With DFT-r2SCAN, we obtain for Cu5PZn in P4/mmm, #123 an intrinsic resistivity at 300 K of 10 uOhm cm.
Calculations on Cd2Hg2MgTe5 in I-4m2, #119 with DFT-HSE06 yield a computed VBM–CBM gap of 1.0 eV.